Calculated properties

formula	symmetry	system	theory	remark	result
HF-exposed fluorinated α-Al₂O₃(0001) (starting surface 15.3 bridging F/nm², HF uptake 4.4 per nm²)	-	1.37 nm² cell	r2SCAN+rVV10	a rebuilt layer, which a real surface needn't reach	number of cleaved back bonds in the supercell 6
pristine Ru(0001)	-	reaction MoO2Cl2 → MoO2Cl* + Cl* at a full inhibitor layer of acetic acid (bound by AcOH → C2H3O2* + ½ H2; 7.6 per nm²), 1.57 nm² cell, gas at 10 Pa	transition-state theory on r2SCAN+rVV10	not checked against measurements; the inhibitors move aside, over an unknown barrier; with estimated vibrations	base-10 logarithm of the reverse rate coefficient in s⁻¹ at 400 °C 8.7
Q³ α-cristobalite SiO₂(101) surface (4.9 SiOH nm⁻²)	-	band of the Mo-C stretch of C bonded to Mo and O (mixed with the skeletal bend at C bonded to Mo and O; the higher in wavenumber of 2 such; one mode per cell) at the reacting site after the step Mo(CO)6 → Mo(CO)5* + CO, 1.6 nm² cell	PBEsol	such values missed their lab check in r2SCAN+rVV10; the product may have lower forms	harmonic normal-mode frequency 492 1/cm
amorphous In-Zn-O with In:Zn = 2:1	-	O atom (bonded to 4 In; to 3 In without the defect; 3.36 Å from the defect) at interstitial H (charge -1; as a hydroxyl; nearest metals In at 2.5 Å, Zn at 2.6 Å, In at 2.7 Å, In at 2.9 Å and In at 2.9 Å)	HSE06 on r2SCAN geometries	such values missed their lab check; a learned potential made the glass; it may ionize in a larger cell; metals trap two of the electrons, and in HSE06 such forms are almost never as stable as charge +1; includes a lasting rearrangement of the glass	¹⁷O quadrupole coupling constant (C_Q) -3.21 MHz
hydroxyl-terminated beta-Ga₂O₃ (010) surface carrying 5.8 OH/nm² at terminal sites and 5.8 OH/nm² at bridging sites	-	surface Ga atom (bonded to 5 O; 1.9 Å below the surface's top heavy atom; one of 4 alike)	PBEsol ΔSCF on r2SCAN+rVV10 geometries	its lab check passed, but had no case like this	Ga 2p3/2 chemical shift referenced to the substrate's own Ga 2p3/2 line 0.12 eV
polar orthorhombic (Pca21) HfO2 with Gd on 6.25% of the cation sites, Ti on 3.12% of the cation sites and compensating vacancies on 1.56% of the O sites	-	stress-free, one quasi-random Hf29Gd2TiO63 cell, uniform polarization reversal with oxygen crossing the cation planes, through Pbcm	HSE06 on r2SCAN+rVV10 geometries	4f levels left out	calculated Eg (at the transition state) 4.48 eV
amorphous InGaZnO₄ with an amorphous Al₂O₃ overlayer	-	Al atom (bonded to 1 F at 1.73 Å and 3 O at 1.74 to 1.75 Å; bonded to the added F; 3.7 Å into the amorphous Al2O3 from the interface) at an O vacancy with added F (charge +1; 2.3 Å into the amorphous Al2O3 from the interface) in a stack	HSE06	one small model of the interface	q_IAO(Al) in the ground state 1.40 e
gas-phase ion-pair formation e⁻ + SnCl4(SMe2) → SnCl4⁻ + Me2S⁺ + e⁻	-	-	PBE0-D3(BJ)//ωB97X-D3(BJ)	not checked against measurements	thermochemical threshold at 0 K 6.50 eV
free pair of neutral titanium and technetium atoms	-	lowest electronic state found, relative to the separate atoms	scalar-relativistic Hartree-Fock	not checked against measurements	interatomic potential at 1.2 Å 39.08 eV; interatomic potential at 1.3 Å 24.03 eV; interatomic potential at 1.4 Å 15.21 eV; interatomic potential at 1.5 Å 10.27 eV; interatomic potential at 1.6 Å 7.372 eV; interatomic potential at 1.8 Å 3.903 eV
B at the coincidence interface of Mo(110) with Ru(0001)	-	one solute atom per 1.05 nm², matched at 15:16 surface cells, rotated by 24.7°, Ru strained by 3% and 0.9%	r2SCAN	not checked against measurements; an idealized interface, with no sites tried inside the Ru	solute binding energy at the most stable site relative to an interstitial site in bulk Mo, negative if bound -1.99 eV
polar orthorhombic (Pca21) ZrO2 with Sr on 6.25% of the cation sites and Mo on 6.25% of the cation sites	-	stress-free, one quasi-random Zr28Sr2Mo2O64 cell, single domain, axis 1 the long one and 3 along the polarization as counted from fluorite	LDA	not checked against measurements; uncertain, as one strain is very soft	d31 -2.0 pm/V; d32 -2.6 pm/V; d15 -2.3 pm/V; d24 12.7 pm/V
monoclinic ZrO2	P21/c	N on O's site next to a vacancy of O, in its lowest form at each charge	r2SCAN	not checked against measurements	V_rel (q = 0) 1.0 Å^3
a free-standing (001) film of 6 cation layers cut from tetragonal (P42/nmc) Hf0.5Zr0.5O2	-	indexed on a 3.6 × 3.6 × 5.2 Å cell, Hf and Zr in alternate planes, with 4 H2O taken up on each face per 26 Å² cell	HSE06 on r2SCAN+rVV10 geometries	not checked against measurements; the film left that phase as it relaxed, and what it became depends on the search	surface excess energy per unit area relative to the parent crystal and gaseous H₂O at 0 K, averaged over both sides -0.864 J/m²; relative energy (references: bulk monoclinic P21/c and free H₂O, 0 K) -106.0 meV per cation
gaseous SnH2(OH2)	-	name: aquadihydridotin	PBE0-D3(BJ)//ωB97X-D3(BJ)	not checked against measurements	VIE 8.17 eV; adiabatic ionization energy (AIE) with the cation as a loose complex of fragments 7.11 eV; electron affinity at the fixed neutral geometry 0.27 eV; electron affinity (adiabatic, anion in loosely held pieces) 1.18 eV; anion vertical detachment energy (anion consists of loosely bound fragments) 1.63 eV
hydroxylated monoclinic HfO2(001), with 7.6 bridging OH per nm²	-	reaction O-H* + O-Hf(C5H5)(NMe2)2* → (O)2Hf(C5H5)(NMe2)* + HNMe2 (later ligand exchange; following O-H* + HfCp(NMe2)3 → O-Hf(C5H5)(NMe2)2* + HNMe2; the grafted Hf is bonded to two O and one OH of the surface), 1.06 nm² cell	r2SCAN+rVV10	not checked against measurements	reaction energy including product desorption 0.20 eV; reaction energy to the separated products at the best site found 0.06 eV; pre-desorption reaction energy (to adsorbed products) -1.15 eV; energy cost of desorbing the gaseous product from the surface 1.35 eV
TiN (100), bare	-	bis(tert-butylimido)bis(dimethylamido)molybdenum adsorbed on a full inhibitor layer of acetic acid (bound by AcOH → C2H3O2* + ½ H2; 5.6 per nm²), 1.78 nm² cell	transition-state theory on optB88-vdW//r2SCAN+rVV10	not checked against measurements; its electronic state is in doubt; with estimated vibrations	common logarithm of k_des in s⁻¹ for the molecularly adsorbed species leaving intact at 150 °C 11.2; common logarithm of k_des in s⁻¹ for the molecularly adsorbed species leaving intact at 250 °C 12.9
ordered Mg₀.₅Cd₀.₅	Pmma, orthorhombic	r2SCAN structure, axes b < a < c	r2SCAN+SOC + Boltzmann transport with a constant relaxation time	the same calculation in r2SCAN missed its lab check on Hall coefficients for a constant mean free path	295 K ordinary Hall coeff. (low field, B along a, − for electrons, + for holes) 0.344 ×10⁻¹⁰ m³/C; 295 K ordinary Hall coeff. (low field, B along b, − for electrons, + for holes) 0.880 ×10⁻¹⁰ m³/C; normal Hall coefficient at 295 K in a weak magnetic field parallel to c (negative for n-type conduction) 1.94 ×10⁻¹⁰ m³/C; ordinary RH at 295 K (low-field limit, directional average, negative if electron-like) 1.06 ×10⁻¹⁰ m³/C
native cobalt oxide, modelled as wurtzite CoO(0001) with 5.7 bridging OH/nm²	-	reaction OH* + Hacac → acac* + H2O (Hacac = acetylacetone (enol)), 1.40 nm² cell, gas at 10 Pa	transition-state theory on r2SCAN+rVV10	not checked against measurements	Ea for desorption of the gaseous product (Arrhenius, 250 °C) 0.85 eV; log10 of the attempt frequency for desorption of the volatile product in s⁻¹ at 250 °C 16.1; base-10 logarithm of the product desorption rate constant in s⁻¹ at 250 °C 7.8
C dangling bond (backed by three C) near the interface of SiO2 on diamond(111)	-	0.8 Å into the diamond from interface 2, total charge 0, reaction: C• + H2 → C-H + H	HISS + transition-state theory with a kT/h prefactor	one path at one site in one model; not checked against measurements	base-10 logarithm of the reverse rate constant (s⁻¹) including zero-point energy at 125 °C 8.5; base-10 logarithm of the reverse rate constant (s⁻¹) including zero-point energy at 400 °C 10.6
3C-SiC	-	Au_Si	HSE06	a charge may not be stable	max. stable charge state q 2 e; lowest thermodynamically stable charge state -2 e
Sn substituting for Cu at the (101)[010] symmetric tilt grain boundary in θ-CuAl2	-	one solute atom per 0.92 nm²	r2SCAN	not checked against measurements; a lower structure of the clean boundary exists	lowest segregation energy, referenced to a substitutional site in bulk CuAl₂ (negative values favour segregation) -0.45 eV
one Y atom on freestanding single-layer graphene hosting a DV(555-777) defect	-	-	r2SCAN+rVV10	this method missed its lab check; an electronic state is unsure	Eb at the lowest-energy site, relative to the free atom (positive = bound) 4.18 eV; saddle-point energy for permeation relative to the free atom 2.05 eV; energy at the most stable site relative to bulk Y 0.16 eV; energy of the penetration transition state referenced to bulk Y 6.38 eV; relative energy of the deepest site (zero: adatom on pristine sheet) -2.43 eV; energy at the through-sheet saddle point with respect to an adatom on the defect-free sheet 3.80 eV
rutile SnO₂	P4₂/mnm, tetragonal	K_Sn, with the pure elements as reservoirs	HSE06	not checked against measurements	formation energy (charge -3, Fermi level at VBM) 14.29 eV
CoSi	P2₁3, cubic	self-supporting film (orientation (100), thickness 1.75 nm), 32 atomic layers, both faces Co/Si-terminated and cut 1.32 Å above the next Co/Si layer, 300 K, current along the less conductive in-plane <100> axis	PBEsol on rescaled r2SCAN geometries	not checked against measurements; functionals differ widely on its moments	ballistic conductance divided by width (Gb/W) 4.53 G₀/nm; specific ballistic conductance Gb/A 0.200 ×10¹⁵ S/m²; Sharvin conductance per unit area relative to the bulk value 2.64; σ/σ_bulk (same constant τ) 2.29; majority-spin ballistic conductance fraction G_maj/(G_maj + G_min) 49 %
clean NiAl(110) slab	-	Cl atom (bonded to In) of intact adsorbed InCl3, coverage 1.08 per nm²	PBEsol ΔSCF on r2SCAN+rVV10 geometries	not checked against measurements; a charge-transfer final state, so the main line may lie higher	Cl 2p3/2 binding energy plus the adsorbate-free surface's work function minus the 2p3/2 binding energy of Cl bonded to In in gaseous InCl₃ -3.06 eV
A15 Mo3Pt	Pm-3n	r2SCAN structure	LAK	the lattice has imaginary phonons at 295 K in one or more functionals	ρ₀λ figure of merit in the constant-mean-free-path approximation 9.72 ×10⁻¹⁶ Ω m²
CF₃C(O)₂CHC(CF₃)O(ads) → CHC(CF₃)O(ads) + CF₃C(O)O(ads) on Rh(111)	-	-	optB88-vdW//rev-vdW-DF2	not checked against measurements	ΔE_rxn (species adsorbed separately) -0.88 eV
Al₀.₇₅Sc₀.₂₅N with dual cation substitution by Zn (8.33%) and Si (8.33%) in the layered-hexagonal (h-BN-type) phase, layers held planar	-	stress-free, one quasi-random Al28Sc12Si4Zn4N48 cell	HSE06 on r2SCAN+rVV10 geometries	not checked against measurements	energy difference from the wurtzite phase, E − E_wurtzite 151.5 meV per formula unit
amorphous In-Zn oxide (In:Zn = 1:3)	-	O atom (bonded to 2 In and 2 Zn; 2.70 Å from the defect) at an O vacancy holding two H (charge 0; as two H on metals; the missing O was bonded to 1 In and 3 Zn; nearest metals Zn at 2.1 Å, Zn at 2.1 Å, Zn at 2.3 Å, In at 2.3 Å and Zn at 3.2 Å)	r2SCAN	not checked against measurements; a learned potential made the glass; with the core hole its sign may differ	O 1s binding energy shift without final-state effects, relative to the O average in the defect-free film 0.10 eV; initial-state ΔBE(O 1s) vs. the same atom without the defect 0.02 eV
Si₂₇C₁₈O₄₅H₅₄ supercell representing low-k OSG (SiCOH) with 2 terminal methyls per 3 Si	-	reaction Si-O + HF → Si-F + H-O of one molecule with one Si-O bond, at one 1.63 Å bond picked as typical, with the attacked Si bonded to 3 O and 1 C, and the leaving O to 2 Si at an angle of 145° to the bond	r2SCAN+rVV10	the glass is a bond-switching model	ΔE_ZPE (free gas + empty glass → pre-reactive complex) 0.07 eV; transition-state ΔZPE with respect to the free molecule and the bare glass 0.03 eV; reaction-energy zero-point correction ΔZPE (free gas and pristine glass as reference) 0.09 eV
polar orthorhombic Hf₀.₅Zr₀.₅O₂ (space group 29) with cation-site Cd at 6.25% and compensating O vacancies on 3.12% of the O sublattice	-	stress-free, one quasi-random Hf15Zr15Cd2O62 cell, uniform polarization reversal with oxygen crossing the cation planes, through Pbcm	PBEsol	not checked against measurements	polarization reversal barrier 143.4 meV per formula unit; end-point energy difference of the switching path (final minus initial) at fixed dopant arrangement 1.2 meV per formula unit; Ps along c (ΔP/2) 62.8 μC/cm²
wurtzite Al0.67Sc0.33N with Mg on 8.33% of the cation sites and Ti on 8.33% of the cation sites	-	stress-free, one quasi-random Al24Sc16Ti4Mg4N48 cell	r2SCAN	-	ε⊥(0) relative to c at fixed strain 10.16; static dielectric constant parallel to c at constant strain, ε∥^S 15.38